Within PBE, monoclinic GaAlO3 (Cm, no. 8) (-0.5% isotropic strain within the (001) plane) is found to have a longest distance from O to its first shell of neighbours of 2.105 Å and a strain normal to the (001) plane of 0.278 %.

Within GFN1-xTB (tight binding), h-boron nitride (shear strain of +1.8% between the [1-100] and [11-20] directions) is found to have an energy relative to the unstrained cell of 2.797 meV/atom and a shear stress of 5.432 GPa.

monoclinic Pt4Si3Ge (Pm, no. 6) (-1.5% isotropic strain within the (001) plane) was studied in PET-OMAD-S (machine-learned potential), where its volume equals 15.0 Å³ per atom.

tetragonal Pb2ZrTiO6 (PZT 50/50) (P4mm, no. 99) was studied in GW (G0W0@PBE), where its computed band gap equals 3.56 eV.